## Ga4Y (space group Imma, orthorhombic)
DFT (r2SCAN) results
bulk elastic modulus: 75 GPa

## Sn2TeS (space group Pmc21)
r2SCAN+rVV10 results
bulk elastic modulus: 29 GPa